DFT results

At the hybrid DFT (HSE06) level, NiCo2Sn2 in P-6m2 (remark: not the ground state) shows a magnetization M of 0.7 μB per atom.